antiperovskite Ca3SnO (Pm-3m), +0.75% uniaxial strain along [111] by DFT (LDA) → elastic strain energy 0.437 meV atom⁻¹, σ (uniaxial, tension positive) 1.006 GPa
monoclinic As5Bi3Te6 (Pm), -1% biaxial strain in the (001) plane by DFT-r2SCAN → elastic strain energy 1.266 meV atom⁻¹, direction-averaged in-plane stress σip (positive for tension) -0.656 GPa
tetragonal Al2Ga2InP5 (I-4m2), -4.5% biaxial strain in the (001) plane, other dimensions held by DFT-PBEsol → elastic strain energy 55.08 meV atom⁻¹, direction-averaged in-plane stress σip (positive for tension) -10.05 GPa
Au, +2.4% uniaxial strain along [110] by EAM (force field) → elastic strain energy 1.993 meV atom⁻¹, σ (uniaxial, tension positive) 1.468 GPa
HfZr2Ag (P4/mmm), -2% biaxial strain in the (110) plane by PET-MAD-S 1.6 (machine-learned potential) → elastic strain energy 5.833 meV atom⁻¹, direction-averaged in-plane stress σip (positive for tension) -2.198 GPa
orthorhombic Fe2Ni9Pt (Cmmm), +3% uniaxial strain along [001], other dimensions held by EAM (force field) → elastic strain energy 6.933 meV atom⁻¹, σ (uniaxial, tension positive) 6.453 GPa
GdAg2In (Fm-3m), +2.25% shear strain between [110] and [001] by PET-OMat-S (machine-learned potential) → elastic strain energy 1.149 meV atom⁻¹, tangential stress 0.742 GPa
triclinic C14H10N4O4 (P-1), -0.8% uniaxial strain along [100] by rVV10 → elastic strain energy 0.003 meV atom⁻¹, σ (uniaxial, tension positive) -0.069 GPa
orthorhombic Se5Ti (Cmcm), -1.2% biaxial strain in the (010) plane by r²SCAN+D3(BJ) → elastic strain energy 3.295 meV atom⁻¹, direction-averaged in-plane stress σip (positive for tension) -1.739 GPa
trigonal BaBr6LaNa (P3), +1% biaxial strain in the (0001) plane by PET-MAD-S 1.6 (machine-learned potential) → elastic strain energy 0.814 meV atom⁻¹, direction-averaged in-plane stress σip (positive for tension) 0.415 GPa
trigonal Ag2CeN2 (P-3m1), -2.4% biaxial strain in the (0001) plane by MACE-MPA-0 (machine-learned potential) → elastic strain energy 11.24 meV atom⁻¹, direction-averaged in-plane stress σip (positive for tension) -4.892 GPa
rutile MoO2 (P42/mnm), +0.75% biaxial strain in the (110) plane by PET-OMat-S (machine-learned potential) → elastic strain energy 2.109 meV atom⁻¹, direction-averaged in-plane stress σip (positive for tension) 3.752 GPa
chalcopyrite CuGaS2 (I-42d), +1.5% uniaxial strain along [100], other dimensions held by DFT-PBEsol (remark: doubtful: two programs disagree under PBEsol) → elastic strain energy 1.353 meV atom⁻¹
Rh3Pb2S2 (R-3m), -1.6% biaxial strain in the (0001) plane by PET-OMAD-S (machine-learned potential) → elastic strain energy 6.181 meV atom⁻¹, direction-averaged in-plane stress σip (positive for tension) -3.460 GPa
trigonal Hf3S5Te3Zr (P3m1), +2.4% biaxial strain in the (0001) plane, other dimensions held by r²SCAN+D3(BJ) → elastic strain energy 10.48 meV atom⁻¹, direction-averaged in-plane stress σip (positive for tension) 2.831 GPa
monoclinic AlO4W (C2/m), +2% biaxial strain in the (100) plane by DFT-r2SCAN → elastic strain energy 10.18 meV atom⁻¹, direction-averaged in-plane stress σip (positive for tension) 8.388 GPa
TiRh4Zn2Ge (P4/mmm), +2% biaxial strain in the (001) plane by DFT-PBEsol (remark: doubtful) → elastic strain energy 7.015 meV atom⁻¹
orthorhombic In3S4 (Cmmm), -2% uniaxial strain along [010] by DFT-r2SCAN (remark: doubtful) → elastic strain energy 2.953 meV atom⁻¹
Cs2HfF4Br2 (C2/m), +2% biaxial strain in the (001) plane by DFT-PBEsol → elastic strain energy 1.230 meV atom⁻¹, direction-averaged in-plane stress σip (positive for tension) 0.444 GPa
tetragonal NbRh2Zn (I4/mmm), +1.8% shear strain between [001] and [110] by PET-OMat-S (machine-learned potential) → elastic strain energy 1.411 meV atom⁻¹, tangential stress 1.675 GPa
rhombohedral CdGa4Sb4Se (R3m), -0.8% biaxial strain in the (0001) plane by N12 → elastic strain energy 1.520 meV atom⁻¹, direction-averaged in-plane stress σip (positive for tension) -0.908 GPa
cubic Ca8Co (Fm-3m), -0.75% uniaxial strain along [110] by DFT-HSE06 → elastic strain energy 0.211 meV atom⁻¹, σ (uniaxial, tension positive) -0.242 GPa
cubic W (Pm-3n), +2% uniaxial strain along [111] by DFT-r2SCAN → elastic strain energy 5.736 meV atom⁻¹, σ (uniaxial, tension positive) 5.525 GPa
B3 BeS, +2% biaxial strain in the (001) plane by vdW-DF3-opt2 → elastic strain energy 5.542 meV atom⁻¹, direction-averaged in-plane stress σip (positive for tension) 3.205 GPa
monoclinic ClO3RbU (P2_1/m), +1% uniaxial strain along [100] by PET-OMat-S (machine-learned potential) → elastic strain energy 0.252 meV atom⁻¹, σ (uniaxial, tension positive) 0.363 GPa
Cs2LiYI6 (Fm-3m), -1% uniaxial strain along [110] by DFT-PBEsol → elastic strain energy 0.310 meV atom⁻¹, σ (uniaxial, tension positive) -0.233 GPa
rhombohedral AlGa4P5 (R3m), +0.8% biaxial strain in the (0001) plane by GFN1-xTB (tight binding) → elastic strain energy 1.316 meV atom⁻¹, direction-averaged in-plane stress σip (positive for tension) 1.172 GPa
PtS (P42/mmc), +1.5% biaxial strain in the (001) plane, other dimensions held by DFT-PBEsol → elastic strain energy 6.104 meV atom⁻¹, direction-averaged in-plane stress σip (positive for tension) 3.946 GPa
rhombohedral Bi3Se4 (R-3m), -3% biaxial strain in the (0001) plane by GFN1-xTB (tight binding) (remark: doubtful: it relaxed to a cell whose proportions differ from the given one's by over 8%) → elastic strain energy 11.46 meV atom⁻¹, direction-averaged in-plane stress σip (positive for tension) -2.082 GPa
ZnAl2SnN4 (Pm), +2% biaxial strain in the (001) plane, other dimensions held by DFT (LDA) → elastic strain energy 12.19 meV atom⁻¹, direction-averaged in-plane stress σip (positive for tension) 8.000 GPa
monoclinic Al2AsGaInSb3 (Pm), -1% biaxial strain in the (001) plane by DFT-PBEsol → elastic strain energy 1.948 meV atom⁻¹, direction-averaged in-plane stress σip (positive for tension) -1.056 GPa
tetragonal N5Sc4Zr (I4/m), +0.5% biaxial strain in the (100) plane by PET-MAD-S 1.6 (machine-learned potential) → elastic strain energy 0.823 meV atom⁻¹, direction-averaged in-plane stress σip (positive for tension) 2.327 GPa